DFT results

Co replacing Ni at the (110) twin boundary in NiSi with the MnP structure, solute coverage of one atom per 0.68 nm² | r2SCAN (remark: not checked against measurements; the fracture surfaces are metastable) | Rice-Wang change in the work of separation per solute atom (negative if embrittling) (solute at its most stable site on either fracture surface) 0.08 eV | change in the work of separation per area (solute at its most stable site on either fracture surface) 0.02 J/m² | free-surface segregation energy from a substitutional site in bulk NiSi (negative if bound) (solute at its most stable site on either fracture surface) 0.07 eV
Sn-doped Σ11 (113)[1$\bar{1}$0] symmetric tilt grain boundary in fcc Rh, solute coverage of one atom per 0.84 nm² | RPBE (remark: only its sign in r2SCAN was checked against measurements) | Rice-Wang change in the work of separation per solute atom (negative if embrittling) (solute at its most stable site on either fracture surface) -1.21 eV
Th segregated at the Σ5 (210)[001] symmetric tilt grain boundary in fcc Ir, solute coverage of one atom per 0.83 nm² | RPBE (remark: only its sign in r2SCAN was checked against measurements; the fracture surfaces are metastable) | Rice-Wang change in the work of separation per solute atom (negative if embrittling) (solute at its most stable site on either fracture surface) -1.95 eV
H in an interstitial site at the commensurate NiAl(110)/3C-SiC(111) interface with Si termination on the SiC side, areal solute density 1/1.16 nm⁻², commensurate 10:14 surface cells, θ = 10.9°, ε(SiC) = 1.4%, -0.6% | RPBE (remark: the same calculation in r2SCAN missed its lab check; an idealized interface, with no sites tried inside the SiC; includes a transfer of charge that parted faces wouldn't have) | Rice-Wang change in the work of separation per solute atom (negative if embrittling) (solute on the SiC fracture surface) -1.68 eV
H at an interstitial site of the Σ5 (310)[001] symmetrical tilt boundary in CsCl-structured RuAl, solute coverage of one atom per 0.84 nm² | RPBE (remark: not checked against measurements) | Rice-Wang change in the work of separation per solute atom (negative if embrittling) (solute left where the cleavage finds it) -0.58 eV
Ti at the coincidence interface of Ir(111) with β-Si3N4(0001), one solute atom per 1.60 nm², matched at 25:3 surface cells, rotated by 30°, Si3N4 strained by 3.2% and 3.2% | r2SCAN (remark: this method missed its lab check; an idealized interface, with no sites tried inside the Si3N4; includes a transfer of charge that parted faces wouldn't have) | Rice-Wang change in the work of separation per solute atom (negative if embrittling) (solute on the Si3N4 fracture surface) 2.50 eV | change in the work of separation per area (solute on the Si3N4 fracture surface) 0.25 J/m²
carbon interstitial at the coincident-site interface joining the tetragonal polymorph of MoSi$_{2}$(110) to the Ti-terminated TiN(111) face, areal solute density 1/0.71 nm⁻², commensurate 4:9 surface cells, θ = 0.1°, ε(TiN) = 0.9%, 0.6% | RPBE (remark: the same calculation in r2SCAN missed its lab check; an idealized interface, with no sites tried inside the TiN; the conductor would break within itself first) | Rice-Wang change in the work of separation per solute atom (negative if embrittling) (solute on the TiN fracture surface) -0.87 eV
N at the Σ11 (332)[1-10] symmetric tilt grain boundary in fcc Cu, one solute atom per 1.20 nm² | RPBE (remark: only its sign in r2SCAN was checked against measurements) | Rice-Wang change in the work of separation per solute atom (negative if embrittling) (solute at its most stable site on either fracture surface) -0.36 eV
Ag at the coincidence interface of Cu(001) with TiN(001), one solute atom per 0.83 nm², matched at 13:9 surface cells, rotated by 33.7°, TiN strained by 1.5% and 1.5% | PBEsol (remark: the same calculation in r2SCAN missed its lab check; an idealized interface, with no sites tried inside the TiN) | Rice-Wang change in the work of separation per solute atom (negative if embrittling) (solute on the Cu fracture surface) -0.28 eV
interstitial C at the coincidence interface of tetragonal MoSi2(110) with Ti(0001), one solute atom per 0.71 nm², matched at 4:9 surface cells, rotated by 0.1°, Ti strained by 2.8% and 2.5% | r2SCAN (remark: this method missed its lab check; an idealized interface, with no sites tried inside the Ti; the conductor would break within itself first) | Rice-Wang change in the work of separation per solute atom (negative if embrittling) (solute on the MoSi2 fracture surface) 1.09 eV | change in the work of separation per area (solute on the MoSi2 fracture surface) 0.25 J/m²
Cd at the Σ9 (221)[1-10] symmetric tilt grain boundary in fcc Al, one solute atom per 0.96 nm² | RPBE (remark: only its sign in r2SCAN was checked against measurements) | Rice-Wang change in the work of separation per solute atom (negative if embrittling) (solute at its most stable site on either fracture surface) -0.62 eV
C at the Σ17 (530)[001] symmetric tilt grain boundary in bcc Mo, one solute atom per 0.87 nm² | r2SCAN (remark: only its sign was checked against measurements) | Rice-Wang change in the work of separation per solute atom (negative if embrittling) (solute at its most stable site on either fracture surface) -0.31 eV | change in the work of separation per area (solute at its most stable site on either fracture surface) -0.06 J/m²